DFT results

| Crystal | System | Functional | Remark | out-of-plane polar cation–anion displacement δz in cation plane 1 [Å] | out-of-plane polar cation–anion displacement δz in cation plane 2 [Å] | out-of-plane polar cation–anion displacement δz in cation plane 3 [Å] | out-of-plane polar cation–anion displacement δz in cation plane 4 [Å] | out-of-plane polar cation–anion displacement δz in cation plane 5 [Å] | out-of-plane polar cation–anion displacement δz in cation plane 6 [Å] |
|---|---|---|---|---|---|---|---|---|---|
| (111)-oriented polar orthorhombic Hf₀.₅Zr₀.₅O₂ (space group Pca2_1) between short-circuited (0001)-oriented ruthenium electrodes | 8 cation planes thick, ordered alloy, hcp Ru strained to fit the film, abrupt single-domain model, polarization counted from cubic fluorite, planes counted from the interface that the polarization points away from | r2SCAN+rVV10 | not checked against measurements | 0.16 | 0.18 | 0.18 | 0.18 | 0.18 | 0.18 |